DFT results

[HSE06] GeSb2Se2Te2 in R-3m, #166, +1% biaxial strain in the (10-10) plane: calculated bandgap = 0.00 eV
[HISS] Ga6Se5S in P3m1, #156, at 1.5 GPa: calculated bandgap = 2.01 eV
[TPSS] SnHf3CGe3 in P3m1: calculated bandgap = 0.00 eV
[r2SCAN+rVV10] ordered GaSe0.5S0.5 in P1, #1: calculated bandgap = 1.65 eV